Computed values

DFT (LDA) gives the (010) surface of InGaS2Se (Cm) (3.8 Å film) (remark: doubtful: it includes the strain energy of another functional's geometry) a specific surface energy of 0.42 J/m2.